{"compound": "diamond cubic Si", "space_group": "Fd-3m", "system": "Li-B pair (Li_i–B_Si), charge 0, C3v symmetry, local vibrational mode: the highest of 2, mainly a stretch of Si-B", "method": "r2SCAN", "KE(defect B)/KE(mode)": 0.83, "fractional contribution to the mode kinetic energy from a Si neighbour 2.09 Å away from the B of the defect": 0.10, "KE(defect Li)/KE(mode)": 0.05, "angle of the mode eigenvector to a ⟨111⟩ axis at the defect's boron atom [°]": 0}
{"compound": "hydroxylated m-ZrO2(-111), bridging OH coverage 4.5 nm⁻²", "system": "reaction C6H11* + H2 → C6H12 + H* at a full inhibitor layer of 3-hexyne (bound by hexyne + H* → C6H11*; 3.0 per nm²), 1.33 nm² cell", "method": "rev-vdW-DF2//r2SCAN+rVV10", "remark": "r2SCAN+rVV10 missed its lab check on layers' densities and losses; the reference surface relaxed to a lower form", "transition-state energy referenced to the reactants at infinite separation [eV]": 2.54, "energy change of reaction from isolated reactants to adsorbed products [eV]": -0.50, "energy of the separated products relative to the separated reactants [eV]": 0.02, "product desorption energy [eV]": 0.52}
{"compound": "methyl-terminated amorphous SiO2 with residual OH (2.8 Si-CH3 and 1.4 OH per nm²), a model of SiOCH", "system": "bis(cyclopentadienyl)ruthenium adsorbed on a full inhibitor layer of bis(dimethylamino)dimethylsilane (bound by SiMe2(NMe2)2 + H* → SiC4H12N* + C2H7N; 0.7 per nm²), 1.45 nm² cell, gas at 10 Pa", "method": "transition-state theory on HSE06-D3(BJ)//r2SCAN+rVV10", "remark": "not checked against measurements; one patch of a glass that a learned potential made; the slab may have a lower form; with estimated vibrations", "common logarithm of the fraction of sites occupied by the intact molecule at equilibrium at 250 °C, disregarding reactions": -6.3}
{"compound": "cubic intermetallic RuAl", "space_group": "Pm-3m", "system": "Zn diffusing by the vacancy mechanism, on Ru's site, paired with a vacancy of Ru, rich limits set by the pure elements or spontaneous vacancies, ignoring other compounds", "method": "optB86b-vdW on r2SCAN geometries", "remark": "the same calculation in r2SCAN missed its lab check; an upper bound; diffusion in real samples may be far faster", "activation energy for diffusion including vacancy formation in the ruthenium-rich limit [eV]": 3.80, "activation energy for diffusion including vacancy formation in the aluminum-rich limit [eV]": 2.54}